Calculations on VAg2As2 in P-4m2, no. 115 with r2SCAN+rVV10 (remark: the magnetic order is undecided) yield a largest atomic magnetic moment of 1.40 μB, a spontaneous magnetization of 0.12 T, a magnitude of the spin polarisation of the Fermi-level density of states of 90 % and a ferromagnetic stabilization energy relative to the lowest competing magnetic order of 4 meV per magnetic atom.